Calculated properties

Calculations on the etch step *OH + *OH → *O + H2O(g) (H2O forming from OH and a neighbouring OH; once the site has reacted with 2 HF) on bare amorphous HfO2 (1.19 nm² cell) with r2SCAN+rVV10 (remark: not checked against measurements; a better way to the gas may need less; one patch of a glass that a learned potential made) yield an E_des of the gaseous product of 1.12 eV.
With r2SCAN+rVV10, we obtain for pseudomorphic W on Ta(110) (remark: this method missed its lab check on wetting) a ΔE per atom for adding monolayer 1 from unstrained bulk metal (< 0 for wetting) of 0.40 eV, a formation energy per atom of monolayer 2 relative to the unstrained bulk metal of 0.08 eV, a formation energy per atom of monolayer 3 relative to the unstrained bulk metal of 0.10 eV, a difference in surface energy between the 1 ML-covered and clean substrate, film atoms referenced to the bulk metal of 0.84 J m⁻², a binding energy per atom of the first monolayer relative to free atoms (positive = bound) of 7.95 eV and an energy per atom for the first ML to go subsurface, under the outermost substrate layer of -0.43 eV.
With r2SCAN+rVV10, we obtain for F adsorbed on clean cubic TaN(100), coverage 7.8 nm⁻² (0.77 nm² cell) (remark: from a provisional projection; r2SCAN+rVV10's magnetism here may be an artefact; the starting surface has a lower form) a bond-averaged F-Ta ICOHP for added F atoms with Ta coordination number 1 of -7.21 eV and an avg. F-Ta bond order from ICOBI, added F on 1 Ta of 0.83.
Calculations on a missing oxygen atom near the interface of o-Hf0.5Zr0.5O2(100) on a-SiO2 (5.0 Å into the amorphous SiO2 from interface 1, total charge 0, reaction: Si-Si + H2 → Si-H + H-Si) with HISS + transition-state theory with a kT/h prefactor (remark: one path at one site in one model; may include a change elsewhere in the stack; not checked against measurements) yield a lg(kf/s⁻¹), ZPE-corrected, at 125 °C of -16.2, a lg(kf/s⁻¹), ZPE-corrected, at 400 °C of -4.1, a log10 of the ZPE-corrected reverse rate constant in s⁻¹ at 125 °C of -24.2 and a log10 of the ZPE-corrected reverse rate constant in s⁻¹ at 400 °C of -8.8.
Calculations on the reaction Si-CH3 + HF → Si-F + CH4 of one molecule with one Si-CH3 bond in porous OSG low-k dielectric (SiCOH) with Si:CH3 = 3:2 (represented by Si27C18O45H54) (at one 1.84 Å bond picked as typical, with the attacked Si bonded to 3 O and 1 C, and the leaving C to 3 H and 1 Si at angles of 111°, 111° and 111° to the bond) with r2SCAN+rVV10 (remark: not checked against measurements; the glass is a bond-switching model) yield an insertion energy of the intact molecule from the gas phase to a site beside the bond in the empty glass of -0.34 eV.
With transition-state theory on r2SCAN+rVV10, we obtain for tetrakis(dimethylamido)hafnium adsorbed on a full inhibitor layer of p-toluidine (bound by toluidine → C7H8N* + ½ H2; 2.0 per nm²) on W(110) (clean surface) (1.48 nm² cell, gas at 10 Pa) (remark: not checked against measurements; with estimated vibrations) a log10 of the equilibrium fractional coverage by the intact molecule at 250 °C, ignoring reactions of -6.6.
Calculations on the gas-phase ion-pair formation e⁻ + Al(SiMe3)Cl2 → Al(SiMe3)Cl⁺ (rearranged) + Cl⁻ + e⁻ with PBE0-D3(BJ)//ωB97X-D3(BJ) (remark: not checked against measurements) yield a 0 K thermochemical threshold energy of 7.47 eV.
With LAK on r2SCAN geometries, we obtain for GaN:Zn (P63mc, [Zn] = 1.2×10²¹ cm⁻³, 2.78% of Ga sites) (periodic array of neutral dopants, at the undoped r2SCAN lattice, no spin-orbit coupling) (remark: the same calculation in HSE06 missed its lab check) an optical band gap widening of the undoped host with the same number of holes in the rigid-band model of 0.272 eV, an optical effective mass of the undoped host at the same hole concentration in the rigid-band approximation of 1.46 m_0 and an unscreened plasma energy of the undoped host in the rigid-band approximation at the same hole concentration of 1.07 eV.
With ωB97M-V//ωB97X-D3(BJ), we obtain for the gas-phase dissociation In(allyl)Me2 → In(allyl)Me + CH3 (remark: not checked against measurements) a dissociation energy at 0 K of 2.69 eV.
Calculations on OH adsorbed on β-Si3N4(0001) with 6.0 OH and 6.0 NH per nm² (coverage 0.67 per nm², intact) with rev-vdW-DF2//r2SCAN+rVV10 (remark: not checked against measurements; a self-trapped state could be lower; the gap nearly closes, so it's sensitive to the cell and method; the surface is metastable, as it has a lower form; at best metastable, as a reacted form is lower in r2SCAN+rVV10) yield an electronic adsorption energy ΔE_ads, exothermic negative of -1.46 eV.
With r2SCAN, we obtain for an H atom (no metal; nearest O at 2.23 and 2.35 Å) with the most spin in its sphere at interstitial H (charge 0; as unbonded H; nearest metals Ga at 2.4 Å, Ga at 2.7 Å, Ga at 2.8 Å, Ga at 2.9 Å and Ga at 3.0 Å) in amorphous Ga2O3 (a-Ga2O3) (remark: a learned potential made the glass; this form is never the stable one in HSE06) an isotropic hyperfine coupling a_iso(¹H) of 1339 MHz, a principal hyperfine parameter Aii of ¹H (smallest in magnitude) of 1333 MHz, a middle eigenvalue of the ¹H hyperfine matrix (ordered by magnitude) of 1338 MHz and a ¹H A-tensor principal value (largest by absolute value) of 1345 MHz.
Calculations on the reaction H2O(g) → OH* + H* (dissociative adsorption) at two neighbouring rebonded atoms at a step's foot (bare Si and bare Si) on clean stepped Si(001)-2×1 with rebonded SB steps (4.73 nm² cell) with rev-vdW-DF2//r2SCAN+rVV10 (remark: not checked against measurements; a structure isn't fully relaxed; its electronic state is in doubt; the steps were kept buckled, though a level form with spins is lower in some methods) yield a reaction energy with the separated reactants as the zero of energy, to the product of -2.55 eV.
With r2SCAN, we obtain for an O atom (bonded to 1 Ga and 2 Zn; 2.67 Å from the defect) at an O vacancy holding one H (charge +1; as H on metal; the missing O was bonded to 1 In and 3 Ga; nearest metals Ga at 1.6 Å, Ga at 2.3 Å, In at 2.4 Å, Ga at 2.5 Å and Ga at 3.1 Å) in amorphous In-Ga-Zn oxide (In:Ga:Zn = 1:3:2) (remark: such values missed their lab check; a learned potential made the glass; the sign means little, as η is near 1) a C_Q(¹⁷O) of -4.17 MHz and an EFG asymmetry parameter η of 0.90.
Calculations on an ordered monolayer of the carboxylic acid C11H5F17O2 (R-COOH → RCOO* + ½ H2, R = 1H,1H,2H,2H-perfluorodecyl) on adsorbate-free Ru(0001) surface (2.65 molecules per nm², 1 per cell) with r2SCAN+rVV10 on rev-vdW-DF2 geometries (remark: not checked against measurements) yield an average reaction energy per adsorbate (uncoated surface and gas as reference, negative = favourable) of -2.31 eV and a substrate work function before coating of 5.18 eV.
Calculations on an isolated system of one neutral scandium atom and one neutral manganese atom (lowest electronic state found, classical scattering by the repulsive part of the potential, Sc striking Mn at rest, by laboratory energy) with scalar-relativistic r2SCAN (remark: not checked against measurements) yield a Sn at 182 eV of 259 eV Å², a Sn at 545 eV of 482 eV Å², a Sn at 1818 eV of 881 eV Å² and a Sn at 5455 eV of 1290 eV Å².
With PBE0-D3(BJ)//ωB97X-D3(BJ), we obtain for the gas-phase dissociative electron attachment e⁻ + C2F3 → CF2C + F⁻ (parent molecule: trifluorovinyl radical) (remark: not checked against measurements) a 0 K thermochemical threshold energy of 1.56 eV.
Calculations on the gas-phase dissociative ionization e⁻ + AlHFCl → AlFCl⁺ + H + 2 e⁻ with r2SCAN-D4//ωB97X-D3(BJ) (remark: not checked against measurements) yield a 0 K thermochemical threshold energy of 11.76 eV.
With PBE0-D3(BJ)//ωB97X-D3(BJ), we obtain for the homogeneous gas-phase silylation step TiCl4 + SiH4 → Ti(SiH3)Cl3 + HCl (remark: not checked against measurements) an activation enthalpy at 298 K relative to the separated reactants on the singlet surface of 168.8 kJ/mol.
With transition-state theory on rev-vdW-DF2//r2SCAN+rVV10, we obtain for PCl3 adsorbed on adsorbate-free Ge(100) with p(2×2) dimer buckling (1.28 nm² cell) (remark: this method missed its lab check on desorption) an Ea(molecular desorption, 250 °C) in the Arrhenius rate law of 0.60 eV, a log10 k_des (k_des in s⁻¹) for desorption of the intact molecule at 150 °C of 9.5, a log10 k_des (k_des in s⁻¹) for desorption of the intact molecule at 250 °C of 10.9, a log10 k_des (k_des in s⁻¹) for desorption of the intact molecule at 350 °C of 11.8 and a log10 k_des (k_des in s⁻¹) for desorption of the intact molecule at 450 °C of 12.4.
With transition-state theory on r2SCAN+rVV10, we obtain for the reaction [C6H6N]* + Mo(NtBu)2(NMe2)2 → NMe2* + [C6H6N]Mo(NtBu)2(NMe2)* (Mo(NtBu)2(NMe2)2 = bis(tert-butylimido)bis(dimethylamido)molybdenum) at a full inhibitor layer of aniline (bound by aniline → C6H6N* + ½ H2; 2.6 per nm²), less one molecule per cell, on Mo(110) (clean surface) (1.54 nm² cell, gas at 10 Pa) (remark: not checked against measurements; an unconfirmed saddle; with estimated vibrations) an Arrhenius activation energy at 250 °C, relative to the adsorbed state of 0.07 eV, a log₁₀ of the Arrhenius prefactor for the surface reaction starting from the adsorbed state, in s⁻¹, at 250 °C of 9.5, a log k (base 10, k in s⁻¹) for the surface reaction from the adsorbed state at 250 °C of 8.8, a decadic logarithm of the reverse reaction rate constant, k in s⁻¹, at 250 °C of 5.3 and a log10 of the site-normalised forward rate (s⁻¹) at 250 °C, reverse step neglected of 3.1.
With HSE06 on r2SCAN geometries, we obtain for an O atom (bonded to 2 In and 2 Zn at 1.97 to 2.34 Å) in amorphous oxide with a metal composition of In:Ga:Zn = 1:1:4 (defect-free, quenched sample 4) (remark: such values missed their lab check; a learned potential made the glass; the sign means little, as η is near 1) a C_Q(¹⁷O) of -2.60 MHz.
With rev-vdW-DF2, we obtain for WCl5 adsorbed on the clean Ir(111) surface (coverage 0.98 per nm², intact) a shortest W-Ir bond length between adsorbate and surface of 2.47 angstrom.
Calculations on the aqueous cleavage of the Si-O bond of Si(OH)2F-OSiH3 (a cluster model of SiO2) by water (3 further explicit waters, in pure water, associative path) with LC-ωPBE-D3(BJ)/SMD//B3LYP-D4 (remark: this method missed its lab check) yield a Gibbs free energy of the reactant complex relative to the separated reactants at 25 °C of 9.2 kJ/mol, a G_rel of the 1st TS (forming Si–O bond, 25 °C, zero at separated reactants) of 39.2 kJ/mol, a relative free energy ΔG of the adduct IM1 at 25 °C (separated reactants taken as zero) of 25.8 kJ/mol, a Gibbs free energy of the second intermediate (adduct) relative to the separated reactants at 25 °C of 45.8 kJ/mol, a ΔG(separated reactants → H-transfer TS3) at 25 °C of 45.9 kJ/mol and a Gibbs energy ΔG at 25 °C of the third intermediate (an adduct) referenced to infinitely separated reactants of 48.5 kJ/mol.
Calculations on the EI fragmentation pathway XeF + e⁻ → Xe⁺ + F + 2e⁻ (gas phase) with B2GP-PLYP-D3(BJ)//ωB97X-D3(BJ) (remark: not checked against measurements) yield a 0 K thermochemical threshold energy of 12.06 eV.
With PBEsol ΔSCF on r2SCAN+rVV10 geometries, we obtain for a Hf atom (in C4H14HfN3; bonded to 3 N, and to 2 O of the surface) of the adsorbed product of the step O-Hf(C5H5)(NMe2)2* + NH3 → O-Hf(NH2)(NMe2)2* + CpH (earlier: HfCp(NMe2)3 binds at O-H and loses NMe2 as HNMe2) on α-cristobalite SiO2 (101) with silanol number αOH = 4.9 nm⁻² (single silanols) (coverage 0.61 per nm²) (remark: not checked against measurements; the product may have lower forms; less sure for a transition metal in a compound) a Hf 4f7/2 binding energy shift with respect to Hf coordinated by 3 N and 5 C in gas-phase CpHf(NMe2)3 of 0.60 eV.
With r2SCAN with HSE06 band edges, we obtain for antimony replacing silicon in C40 moly disilicide (in the growth that favours it most, with chemical potentials relative to the elements of 0 eV for Sb and -0.49 eV for Si) (remark: an unsure finite-size correction; not checked against measurements) a formation energy at the VBM for charge state +1 of 2.22 eV and an E_form (EF at midgap) of 2.49 eV.
With ωB97M-V/C-PCM//B3LYP-D4 with no outer waters and a literature proton hydration energy, we obtain for H⁺ release from [Fe(C3H3O4)(H2O)5]²⁺ yielding [Fe(C3H2O4)(H2O)4]⁺ + H2O in water (ligand, in any protonation state: malonate) (remark: the same calculation in ωB97M-V/SMD missed its lab check) a pK_a at 25 °C of -9.1.
Calculations on gaseous CH3CH(CH3)NCCH2 with PBE0-D3(BJ) yield a μ of 1.41 D, an ε_HOMO of -6.58 eV, a theoretical HOMO–LUMO separation of 6.39 eV, a zero-point energy of 339.2 kJ/mol and a standard molar entropy at 298 K of 344 J/(mol K).
With LAK on r2SCAN geometries, we obtain for a Ga atom (bonded to 4 O; to 5 O without the defect; 3.24 Å from the defect) at an O vacancy (charge 0; the missing O was bonded to 1 In, 1 Ga and 1 Zn; nearest metals Zn at 1.3 Å, Ga at 2.0 Å, In at 2.4 Å, Ga at 3.2 Å and Ga at 3.5 Å) in melt-quenched amorphous InGaZnO4 (quench rate 270 K/ps) (remark: such values missed their lab check; a learned potential made the glass) a ⁷¹Ga C_Q of 16.7 MHz.
With r2SCAN, we obtain for the copper interstitial in trigonal W2C (tungsten hemicarbide) in P-31m, trigonal (remark: not checked against measurements) a solution energy of Cu relative to bulk Cu of 3.37 eV.
Calculations on the substitution of NH3 for H2O in aqueous [Fe(NH3)(H2O)5]²⁺ to form [Fe(NH3)2(H2O)4]²⁺ with r2SCAN-D4/SMD//B3LYP-D4 with no outer waters (remark: the same calculation in ωB97M-V/SMD missed its lab check; the method's mean absolute error on like measurements is 8.8 log units) yield a binding constant expressed as log10 K at 25 °C of 3.4.
With optB88-vdW//rev-vdW-DF2, we obtain for WOI2(ads) → WI2(ads) + O(ads) on Si-terminated tetragonal WSi2(112) (remark: the same calculation in rev-vdW-DF2 missed its lab check; the surface itself rearranges; the saddle has no imaginary mode on a rigid slab; the barrier may be too low, as DFT didn't follow the whole path) a forward activation barrier from the adsorbed reactant of 0.58 eV.